## monoclinic BaTiO3(001) surface (space group C2/m), 18.1 Å film
HSE06 results
theoretical band gap: 4.85 eV
expt.: bulk BaTiO3 (tetragonal, P4mm): band gap 3.3 eV

## rhombohedral LuScO2(11-20) surface (space group R-3m), 5.2 Å film
MS-B86bl results
theoretical band gap: 0.00 eV

## PdNi2Al3 (space group P4/mmm), (101) surface, 11.1 Å film
HSE06 results
theoretical band gap: 0.00 eV

## tetragonal Y4InSe2S (space group I4/mmm)
HSE06 results
theoretical band gap: 0.00 eV

## tetragonal NbPd4(100) surface (space group I4/m), 12.5 Å film
r²SCAN+rVV10 results
theoretical band gap: 0.00 eV

## tetragonal Sc2ZrGa2 (space group P4/mbm)
HISS results
theoretical band gap: 0.00 eV

## Ta8Rh2GaSn (space group P422)
HSE06 results
theoretical band gap: 0.00 eV

## tetragonal NbRh2Al3(110) surface (space group P4/mmm), 6.2 Å film
rev-vdW-DF2 results
theoretical band gap: 0.00 eV

## triclinic Ag2HgGeTeS3 (space group P1)
PBEsol results
theoretical band gap: 0.29 eV

## monoclinic LiVSi2O6(001) surface (space group C2/c), 9.9 Å film
HISS results
theoretical band gap: 3.86 eV

## trigonal Fe2CoNi3 (space group P-3m1)
HSE06 results
theoretical band gap: 0.00 eV

## tetragonal ScFeAl2(110) surface (space group P4/mmm), 6.2 Å film
rMS-RPBEl results
theoretical band gap: 0.00 eV